When As1 K1 Si1 Te1 (#29) is calculated with r2SCAN, the bulk modulus is 25 GPa.
When CrB-type YCo is calculated with r2SCAN, the bulk modulus is 70 GPa.